| compound | system | theory | remark | result |
|---|---|---|---|---|
| O-vacancy defect in a-In-Ga-Mg-O of metal composition In:Ga:Mg = 1:1:1 (atomic) | averaged over sites | DD-PBE0 + transition-state theory with r²SCAN prefactors | a learned potential made the glass; not checked against measurements; in r2SCAN it would probably ionise first at most sites; a larger cell would probably lower r2SCAN's barrier at most sites | log10 of the lowest-barrier hop's rate per second (charge 0, the vacancy moves, at 100 °C) -10.9; log10 of the lowest-barrier hop's rate per second (charge 0, the vacancy moves, at 250 °C) -3.8; log10 of the lowest-barrier hop's rate per second (charge 0, the vacancy moves, at 400 °C) 0.1 |
| oxygen interstitial (O_i) in amorphous In-Ga oxide with In:Ga = 1:2 | averaged over sites | HSE06 + transition-state theory with r²SCAN prefactors | a learned potential made the glass; not checked against measurements; it may sooner change its charge at some sites; a lower hop is often missed | log10 of the lowest-barrier hop's rate per second (charge -2, the spare oxide ion moves on, at 100 °C) -1.0; log10 of the lowest-barrier hop's rate per second (charge -2, the spare oxide ion moves on, at 250 °C) 3.1; log10 of the lowest-barrier hop's rate per second (charge -2, the spare oxide ion moves on, at 400 °C) 5.4 |
| interstitial Cl in amorphous In-Ga-Zn oxide (In:Ga:Zn = 1:2:1) | mean over sites | r²SCAN + transition-state theory | a learned potential made the glass; not checked against measurements; a lower hop is often missed; one hop doesn't show how mobile it is | log10 of the lowest-barrier hop's rate per second (charge -1, Cl moves to another place, at 100 °C) -4.7; log10 of the lowest-barrier hop's rate per second (charge -1, Cl moves to another place, at 250 °C) 0.3; log10 of the lowest-barrier hop's rate per second (charge -1, Cl moves to another place, at 400 °C) 3.1 |
| H_i in a-In-Sn-Zn-O (In:Sn:Zn = 3:1:2) | averaged over sites | DD-PBE0 + transition-state theory with r²SCAN prefactors | a learned potential made the glass; not checked against measurements; in r2SCAN it would probably ionise first at some sites; a larger cell would probably lower r2SCAN's barrier at some sites; leaves out hops that are too fast for the theory, which lowers the mean | log10 of the lowest-barrier hop's rate per second (charge -1, H moves among the metals, at 400 °C) 7.1 |
| oxygen vacancy in amorphous In–Zn–O (In:Zn = 5:1) | averaged over sites | HSE06 (relaxed in HSE06) + transition-state theory with r²SCAN prefactors | a learned potential made the glass; not checked against measurements; leaves out hops that are too fast for the theory, which lowers the mean | log10 of the lowest-barrier hop's rate per second (charge +2, the vacancy moves, at 250 °C) 7.4; log10 of the lowest-barrier hop's rate per second (charge +2, the vacancy moves, at 400 °C) 8.6 |
| O vacancy holding one H in amorphous In-Ti oxide (In:Ti = 5:1) | averaged over sites | HSE06 + transition-state theory with r²SCAN prefactors | a learned potential made the glass; not checked against measurements; in r2SCAN it would probably ionise first at some sites | log10 of the lowest-barrier hop's rate per second (charge +1, H moves among the metals, at 100 °C) -5.4; log10 of the lowest-barrier hop's rate per second (charge +1, H moves among the metals, at 250 °C) -0.1; log10 of the lowest-barrier hop's rate per second (charge +1, H moves among the metals, at 400 °C) 2.9 |
| one Cl atom replacing one O atom in a-InGaZnO₄ | averaged over sites | HSE06 (relaxed in HSE06) + transition-state theory with r²SCAN prefactors | a learned potential made the glass; not checked against measurements; a lower hop is often missed; one hop doesn't show how mobile it is | log10 of the lowest-barrier hop's rate per second (charge +1, Cl moves to another place, at 100 °C) -10.1; log10 of the lowest-barrier hop's rate per second (charge +1, Cl moves to another place, at 250 °C) -3.4; log10 of the lowest-barrier hop's rate per second (charge +1, Cl moves to another place, at 400 °C) 0.3 |
| single hydrogen atom at an oxygen vacancy site in a-In₂O₃ | averaged over sites | r²SCAN + transition-state theory | a learned potential made the glass; not checked against measurements; in r2SCAN it would probably ionise first at some sites | log10 of the lowest-barrier hop's rate per second (charge +1, H moves among the metals, at 400 °C) 0.5 |